Task: estimate the r²SCAN+U+rVV10 result for NiSeO4·H2O (C2/c).
Answer: atomic volume 10 A^3/atom

Task: estimate the DFT-r2SCAN result for Hf₂Os₂Ir₄B (No. 139).
Answer: atomic volume 14 A^3/atom

Task: estimate the r²SCANh result for Cu₂GaAlS₄ (No. 115).
Answer: atomic volume 18 A^3/atom

Q: What does DFT-r2SCAN give for LaMgNi4B4 (C2)?
A: The atomic volume is 12 A^3/atom.